DFT results

[MACE-MPA-0 (machine-learned potential)] BaSr2S3 in C2/c: bulk modulus B0 = 45 GPa
[PET-OMat-S (machine-learned potential)] MgZn2S2Se in Imm2, No. 44: bulk modulus B0 = 59 GPa
[PET-OMat-S (machine-learned potential)] VNi2Si3 in P-4m2, No. 115: bulk modulus B0 = 160 GPa
[MACE-MPA-0 (machine-learned potential)] IrRh2Co5 in I4/mmm: bulk modulus B0 = 228 GPa
[DFT-PBEsol] YNbN2O in Pmc21, No. 26: bulk modulus B0 = 177 GPa
[DFT-PBEsol] SrMg3La2 in P4/mmm: bulk modulus B0 = 30 GPa
[DFT (LDA)] GaAl3AsPSb2 in Cm, No. 8: bulk modulus B0 = 66 GPa
[PET-MAD-S 1.6 (machine-learned potential)] HfNbZr2Ti4As4 in Amm2, No. 38: bulk modulus B0 = 127 GPa
[DFT-PBEsol] ZnMoN2 in P63/mmc, No. 194: bulk modulus B0 = 276 GPa
[SevenNet-0 (machine-learned potential)] ordered Hf0.5Ti0.5Ag5 in I4/mmm, No. 139: bulk modulus B0 = 93 GPa
[rVV10] ordered HfS1.6Se0.4 in C2/m, No. 12: bulk modulus B0 = 38 GPa
[DFT-HSE06] La4PSe3 in I4/mmm: bulk modulus B0 = 75 GPa
[DFT-PBEsol] Au4Li2Pd in Immm, No. 71: bulk modulus B0 = 118 GPa
[PET-OMAD-S (machine-learned potential)] Sc2Cu3AgAl6 in P-6m2: bulk modulus B0 = 101 GPa
[DFT-PBEsol] La2PdRh in Pm, No. 6: bulk modulus B0 = 82 GPa
[DFT-HSE06] Cu3AgO4 in Fmmm, No. 69: bulk modulus B0 = 137 GPa
[PET-OMat-S+D3(BJ) (machine-learned potential)] vacancy-ordered double perovskite Rb2TiCl6 in Fm-3m, No. 225: bulk modulus B0 = 15 GPa
[DFT-PBEsol] Co3PtNi2 in P3m1: bulk modulus B0 = 238 GPa
[PET-OMat-S (machine-learned potential)] Pb4CdSeSTe3 in Cm, No. 8: bulk modulus B0 = 34 GPa
[PET-OMat-S (machine-learned potential)] Y3Au5 in P-62m, No. 189: bulk modulus B0 = 88 GPa
[PET-OMat-S (machine-learned potential)] Sc2Ni2Si in Immm, No. 71: bulk modulus B0 = 118 GPa
[DFT-HSE06] Cs3RbSr4Sb4 in I4mm, No. 107: bulk modulus B0 = 16 GPa
[DFT-PBEsol] Ba5Sr2Au2 in P-3m1: bulk modulus B0 = 12 GPa
[DFT-PBEsol] Sc4HfCu5 in P4/mmm: bulk modulus B0 = 104 GPa
[DFT-r2SCAN] Sc4Pd4SnPb in P4/m: bulk modulus B0 = 107 GPa
[DFT-r2SCAN] Ba2HgIn in Immm, No. 71: bulk modulus B0 = 25 GPa
[DFT-PBEsol] BaGaAl in P4/nmm, No. 129: bulk modulus B0 = 29 GPa
[DFT-PBEsol] Y6AsSb5 in C2/m, No. 12: bulk modulus B0 = 68 GPa
[DFT-PBEsol] FeSN in Pmn21, No. 31: bulk modulus B0 = 236 GPa
[PET-MAD-S 1.6 (machine-learned potential)] Ca2LaCu in P4mm, No. 99: bulk modulus B0 = 27 GPa
[PET-OMat-S (machine-learned potential)] YRhBi2 in C2/m: bulk modulus B0 = 56 GPa
[MACE-MPA-0 (machine-learned potential)] BaCa2ZnSe4 in Cmcm: bulk modulus B0 = 44 GPa